Computed values

N2 adsorbed on Mo(110) already carrying 7.1 NH adsorbates per square nanometre, 1.12 nm² cell
functional: optB88-vdW//rev-vdW-DF2
remark: the same calculation in rev-vdW-DF2 missed its lab check on clean surfaces; the layer has a lower arrangement that the search missed; the search may have missed a lower arrangement of the layer
adsorption energy ΔE_ads (exothermic negative): -0.95 eV
ΔE_ads relative to the clean surface (positive = weaker adsorption): 0.55 eV